Computed values

Sc4FePt (P4/mmm) | PET-OMat-S (machine-learned potential) | V/N 19.9 Å^3/atom